tetragonal GaPt2Ti3 (P4/mmm), Hg(Ga) center, 1 in 4; HSE06; substitution energy 1.12 eV
rhombohedral ordered In0.5Ga1.5NAs (R3m), Si(N) center (next to 3 Ga and 1 In), 1 in 8; r²SCAN (remark: doubtful); substitution energy -0.05 eV
Zr2Si (I4/mcm), Nb substituting for Zr, 1 in 16; HSE06; substitution energy 0.25 eV
rhombohedral In5NAs3Sb (R3m), Te(Sb) center, 1 in 4; vdW-DF3-opt2 (remark: doubtful: it includes the strain energy of another functional's geometry); substitution energy -0.45 eV
TiMo3S5Se3 (Cm), Sb substituting for Se (site 2 of 3), 1 in 6; LDA (remark: doubtful: it includes the strain energy of another functional's geometry); substitution energy 1.85 eV
tetragonal InSnO4 (I-4m2), Ge(Sn) center, 1 in 5; PET-MAD-S 1.6 (machine-learned potential); substitution energy 0.15 eV
rhombohedral tantalum disulphide (R-3m), Ru(Ta) center, 1 in 8; HSE06 (remark: doubtful: it includes the strain energy of another functional's geometry); substitution energy 1.01 eV
2H-copper aluminum dioxide, Co(Al) center, 1 in 8; r2SCAN+rVV10 (remark: doubtful: it includes the strain energy of another functional's geometry); substitution energy 4.77 eV